[HSE06-D3(BJ)//r²SCAN+rVV10] bare CoO(100), reaction Co* + WCl6(g) → [1 W in Co's place, with 4 Cl adsorbed]* + CoCl2(g) at a top Co atom (originally bonded to 5 O), 1.42 nm² cell (remark: not checked against measurements): ΔE_conv = -3.45 eV